A free-standing [100] NW (diameter 1.84 nm) of AlRu (space group Pm3̄m) (60 atoms/cell, cell formula Al₃₀Ru₃₀, 300 K, I ∥ wire axis) was studied in PBEsol on rescaled r2SCAN geometries (remark: not checked against measurements; functionals differ widely on its moments; the k-mesh may miscount a channel), where its ballistic conductance equals 34.7 G₀, its ballistic conductance per cross-sectional area equals 1.01 ×10¹⁵ S/m², its ratio to the bulk's ballistic conductance per area equals 0.791 and its ratio to the bulk's conductivity (at the same constant relaxation time) equals 0.598.
Within RPBE on rescaled r2SCAN geometries, a free-standing [111] NW (diameter 0.59 nm) of AlPt (space group P2₁3) (16 atoms/cell, cell formula Al₈Pt₈, 300 K, I ∥ wire axis) (remark: not checked against measurements; partly reconstructed from the ideal cut) is found to have a ballistic conductance (Fermi level shifted by -0.2 eV) of 1.05 G₀, a ballistic conductance (Fermi level shifted by -0.1 eV) of 1.00 G₀, a ballistic conductance (Fermi level shifted by +0.1 eV) of 1.05 G₀ and a ballistic conductance (Fermi level shifted by +0.2 eV) of 1.74 G₀.
Within RPBE on rescaled r2SCAN geometries, a free-standing [100] NW (diameter 0.59 nm) of RhSi (space group P2₁3) (10 atoms/cell, cell formula Rh₅Si₅, 300 K, I ∥ wire axis) (remark: not checked against measurements; partly reconstructed from the ideal cut) is found to have a ballistic conductance (Fermi level shifted by -0.2 eV) of 1.47 G₀, a ballistic conductance (Fermi level shifted by -0.1 eV) of 1.02 G₀, a ballistic conductance (Fermi level shifted by +0.1 eV) of 1.00 G₀ and a ballistic conductance (Fermi level shifted by +0.2 eV) of 1.01 G₀.
Within PBEsol on rescaled r2SCAN geometries, a free-standing [010] NW (diameter 0.81 nm) of TiSi₂ (space group Fddd) (bulk lattice parameters ordered a < b < c, periodic unit Ti₁₀Si₂₀ with 30 atoms, at 300 K, I ∥ wire axis) (remark: not checked against measurements; partly reconstructed from the ideal cut; functionals differ widely on its moments; very sensitive to the Fermi level) is found to have a ballistic conductance of 1.83 G₀, a ballistic conductance per cross-sectional area of 0.281 ×10¹⁵ S/m², a ratio to the bulk's ballistic conductance per area of 0.470, a ratio to the bulk's conductivity (at the same constant relaxation time) of 0.142 and a share of the ballistic conductance in the majority spin channel of 54 %.
A free-standing [110] NW (diameter 0.58 nm) of MoSi₂ (space group I4/mmm) (9 atoms/cell, cell formula Mo₃Si₆, 300 K, I ∥ wire axis) was studied in PBEsol on rescaled r2SCAN geometries (remark: not checked against measurements; partly reconstructed from the ideal cut; gapped, so only thermal carriers conduct and the value is very unsure), where its ballistic conductance equals 0.0605 G₀, its ballistic conductance per cross-sectional area equals 0.0177 ×10¹⁵ S/m², its ratio to the bulk's ballistic conductance per area equals 0.146 and its ratio to the bulk's conductivity (at the same constant relaxation time) equals 0.0552.
Within PBEsol + non-self-consistent spin-orbit coupling on rescaled r2SCAN geometries, a free-standing [0001] NW (diameter 1.56 nm) of MoP (space group P6̄m2) (42 atoms/cell, cell formula Mo₂₁P₂₁, 300 K, I ∥ wire axis) (remark: not checked against measurements; functionals differ widely on its moments; its moments gain little, and may vanish with more k-points; the k-mesh may miscount a channel; run without spin, though it may be magnetic) is found to have a ballistic conductance of 13.6 G₀, a ballistic conductance per cross-sectional area of 0.560 ×10¹⁵ S/m², a ratio to the bulk's ballistic conductance per area of 0.739 and a ratio to the bulk's conductivity (at the same constant relaxation time) of 0.289.
A free-standing [100] NW (diameter 0.61 nm) of NiSi₂ (space group Fm3̄m) (12 atoms/cell, cell formula Ni₄Si₈, 300 K, I ∥ wire axis) was studied in RPBE on rescaled r2SCAN geometries (remark: not checked against measurements; partly reconstructed from the ideal cut; run without spin, though it may be magnetic), where its ballistic conductance (Fermi level shifted by -0.2 eV) equals 2.07 G₀, its ballistic conductance (Fermi level shifted by -0.1 eV) equals 2.36 G₀, its ballistic conductance (Fermi level shifted by +0.1 eV) equals 2.97 G₀ and its ballistic conductance (Fermi level shifted by +0.2 eV) equals 2.95 G₀.
Within DFT (r2SCAN), a free-standing [110] NW (diameter 0.57 nm) of AlIr (space group Pm3̄m) (8 atoms/cell, cell formula Al₄Ir₄, 300 K, I ∥ wire axis) (remark: not checked against measurements; gapped, so only thermal carriers conduct and the value is very unsure) is found to have a ballistic conductance of 0.0537 G₀, a ballistic conductance per cross-sectional area of 0.0164 ×10¹⁵ S/m², a ratio to the bulk's ballistic conductance per area of 0.0536 and a ratio to the bulk's conductivity (at the same constant relaxation time) of 0.0125.
Within RPBE on rescaled r2SCAN geometries, a free-standing [100] NW (diameter 1.31 nm) of Ag (space group Fm3̄m) (32-atom repeat unit, axial transport at 300 K) (remark: not checked against measurements) is found to have a ballistic conductance (Fermi level shifted by -0.2 eV) of 10.5 G₀, a ballistic conductance (Fermi level shifted by -0.1 eV) of 10.9 G₀, a ballistic conductance (Fermi level shifted by +0.1 eV) of 14.1 G₀ and a ballistic conductance (Fermi level shifted by +0.2 eV) of 12.9 G₀.
Within PBEsol + non-self-consistent spin-orbit coupling on rescaled r2SCAN geometries, a free-standing [100] NW (diameter 0.98 nm) of Rh (space group Fm3̄m) (21-atom repeat unit, axial transport at 300 K) (remark: not checked against measurements; functionals differ widely on its moments) is found to have a ballistic conductance of 8.48 G₀, a ballistic conductance per cross-sectional area of 0.876 ×10¹⁵ S/m², a ratio to the bulk's ballistic conductance per area of 0.373 and a ratio to the bulk's conductivity (at the same constant relaxation time) of 0.124.
A free-standing 0.6 nm diameter [111] nanowire of Mo3Al (space group Pm-3n) (16 atoms per repeat, as Al4Mo12, 300 K, current along the wire) was studied in RPBE on rescaled r2SCAN geometries (remark: not checked against measurements; functionals differ widely on its moments; its moments gain little, and may vanish with more k-points), where its ballistic conductance (Fermi level shifted by -0.2 eV) equals 1.04 G₀, its ballistic conductance (Fermi level shifted by -0.1 eV) equals 0.878 G₀, its ballistic conductance (Fermi level shifted by +0.1 eV) equals 0.597 G₀ and its ballistic conductance (Fermi level shifted by +0.2 eV) equals 1.07 G₀.
Within PBEsol on rescaled r2SCAN geometries, a free-standing [001] NW (diameter 0.44 nm) of WSi₂ (space group I4/mmm) (9 atoms/cell, cell formula W₃Si₆, 300 K, I ∥ wire axis) (remark: not checked against measurements; partly reconstructed from the ideal cut) is found to have a ballistic conductance of 1.72 G₀, a ballistic conductance per cross-sectional area of 0.861 ×10¹⁵ S/m², a ratio to the bulk's ballistic conductance per area of 5.71, a ratio to the bulk's conductivity (at the same constant relaxation time) of 3.73 and a share of the ballistic conductance in the majority spin channel of 32 %.
Within RPBE on rescaled r2SCAN geometries, a free-standing [010] NW (diameter 0.57 nm) of Ni₂Si (space group Pnma) (9 atoms/cell, cell formula Ni₆Si₃, 300 K, I ∥ wire axis) (remark: not checked against measurements) is found to have a ballistic conductance (Fermi level shifted by -0.2 eV) of 2.68 G₀, a ballistic conductance (Fermi level shifted by -0.1 eV) of 2.69 G₀, a ballistic conductance (Fermi level shifted by +0.1 eV) of 1.42 G₀ and a ballistic conductance (Fermi level shifted by +0.2 eV) of 3.72 G₀.
Within DFT (r2SCAN), a free-standing 1.46 nm diameter [110] nanowire of NiAl (space group Pm-3m) (58 atoms per repeat, as Al29Ni29, 300 K, current along the wire) (remark: not checked against measurements; a slightly lower magnetic state may exist) is found to have a ballistic conductance (Fermi level shifted by -0.2 eV) of 12.8 G₀, a ballistic conductance (Fermi level shifted by -0.1 eV) of 13.3 G₀, a ballistic conductance (Fermi level shifted by +0.1 eV) of 15.6 G₀ and a ballistic conductance (Fermi level shifted by +0.2 eV) of 16.3 G₀.
Within PBEsol + non-self-consistent spin-orbit coupling on rescaled r2SCAN geometries, a free-standing [110] NW (diameter 0.98 nm) of AlRh (space group Pm3̄m) (24 atoms/cell, cell formula Al₁₂Rh₁₂, 300 K, I ∥ wire axis) (remark: not checked against measurements) is found to have a ballistic conductance of 5.04 G₀, a ballistic conductance per cross-sectional area of 0.521 ×10¹⁵ S/m², a ratio to the bulk's ballistic conductance per area of 1.24 and a ratio to the bulk's conductivity (at the same constant relaxation time) of 0.906.
A free-standing 0.6 nm diameter [111] nanowire of Mo (space group Im-3m) (5 atoms per repeat, 300 K, current along the wire) was studied in DFT (r2SCAN) (remark: not checked against measurements; another spin state competes), where its ballistic conductance equals 6.00 G₀, its ballistic conductance per cross-sectional area equals 1.62 ×10¹⁵ S/m², its ratio to the bulk's ballistic conductance per area equals 1.34 and its ratio to the bulk's conductivity (at the same constant relaxation time) equals 1.01.